Compound	Space group	System	Functional	Remark	ΔEf [eV]
Sc5GaN6	Pm	neutral nitrogen vacancy (site 5 of 6), 24-atom cell, from the pure elements	SCAN	doubtful: it includes the strain energy of another functional's geometry	3.10
In4TeSe2S	P3m1	neutral selenium on the indium site (site 3 of 4), 32-atom cell, from the pure elements	PBE+D3(BJ)	-	1.24